Simulation summary

We ran r2SCAN on Pd3FeZn2 (P4/mmm) (constrained to the Pd3FeCu2 lattice) and found that its avg. NN distance r_NN is 2.595 Å and its average distance from the Zn site to its 14 nearest neighbors is 2.767 Å.

When ordered Sn0.125Si0.875 (Pmm2) (constrained to the GeSi7 lattice) is calculated with PBEsol, the avg. NN distance r_NN is 2.332 Å and the average distance from the Sn site to its 4 nearest neighbors is 2.506 Å.